According to MACE-MPA-0 (machine-learned potential), tetragonal GaPtV (I4mm) has a heat of formation of -0.43 eV atom⁻¹.
At the PET-OMat-S (machine-learned potential) level, hexagonal MoPt5 (P-62m) shows a heat of formation of -0.19 eV atom⁻¹.
At the vdW-DF-C09 level, orthorhombic CuLaO3 (Pbcm) (remark: doubtful: it includes the strain energy of another functional's geometry) shows a heat of formation of -2.18 eV atom⁻¹.
According to r2SCAN+rVV10, hexagonal RuSc6Se2 (P-62m) (remark: doubtful: it includes the strain energy of another functional's geometry) has a heat of formation of -0.95 eV atom⁻¹.
At the DFT-PBEsol level, monoclinic Al4NP3 (Cm) shows a heat of formation of -0.63 eV atom⁻¹.
At the r2SCAN+rVV10 level, rocksalt PbPo shows a heat of formation of -0.34 eV atom⁻¹.
At the DFT-HSE06 level, Mg3Cd2HgTe6 (Cm) shows a heat of formation of -0.75 eV atom⁻¹.
According to PET-OMat-S (machine-learned potential), tetragonal Hf2Ir3Mg (P4/mmm) has a heat of formation of -0.83 eV atom⁻¹.
According to r2SCAN+D3(BJ)-ATM, tetragonal Cs3O4Ta (I-42m) has a heat of formation of -2.41 eV atom⁻¹.
According to DFT-PBEsol, tetragonal GaNbO6Sr2 (I4/m) has a heat of formation of -2.83 eV atom⁻¹.
At the DFT-r2SCAN level, Al2In3NAs3Sb (Cm) shows a heat of formation of -0.39 eV atom⁻¹.
At the r2SCAN+SOC level, monoclinic C6TiZr5 (C2/m) (remark: doubtful: it includes the strain energy of another functional's geometry) shows a heat of formation of -1.02 eV atom⁻¹.
According to DFT-HSE06, orthorhombic AgLaZn2 (Pnma) (remark: doubtful: it includes the strain energy of another functional's geometry) has a heat of formation of -0.33 eV atom⁻¹.
At the r2SCAN+rVV10 level, tetragonal AgLaMo2O8 (I-4) shows a heat of formation of -2.38 eV atom⁻¹.
At the DFT-r2SCAN level, Ag2ZnIn2S5 (Cm) shows a heat of formation of -0.64 eV atom⁻¹.
At the PET-MAD-S 1.6 (machine-learned potential) level, Ba2Cu2BiS5 (C2/m) shows a heat of formation of -1.24 eV atom⁻¹.